Formula  System  Functional  Remark  log10 of the rate constant (s⁻¹) for reaction from the adsorbed state at 100 °C  log10 of the rate constant (s⁻¹) for reaction from the adsorbed state at 200 °C  log10 of the rate constant (s⁻¹) for reaction from the adsorbed state at 300 °C  log10 of the rate constant (s⁻¹) for reaction from the adsorbed state at 400 °C
α-cristobalite SiO2(101) with a single-silanol surface concentration of 4.9 × 10¹⁴ cm⁻²  reaction O-AlMe(OiPr)* + NH2 → O-AlMe(OCMe2)* + NH3 (hydrogen abstraction by a radical; following O-H* + AlMe2(OiPr) → O-AlMe(OiPr)* + CH4; the grafted Al is bonded to one O and one OH of the surface), 1.63 nm² supercell  transition-state theory on r2SCAN+rVV10  not checked against measurements; depends by tenths of an eV on whether the radical is hydrogen-bonded; depends on whether the radical takes a hydrogen bond; the saddle may be that of another motion  11.0  11.4  11.7  11.9